Calculated properties

We ran ωB97X-D3(BJ) on the transition state of the gas-phase ligand exchange Ir(acac)(cod) + AlI3 → Ir(cod)I + Al(acac)I2 (singlet path, step 1 of 2; acac: acetylacetonate, cod: 1,5-cyclooctadiene) and found that its scissile Ir–O bond distance is 2.08 Å, its Mayer bond order of the reaction's scissile Ir–O bond is 0.61, its scissile Al–I bond distance is 2.59 Å, its Mayer bond order of the reaction's scissile Al–I bond is 0.78, its Ir-I bond distance (bond that forms during the reaction) is 2.74 Å and its Mayer bond order (MBO) of the Ir–I bond created during the reaction is 0.51.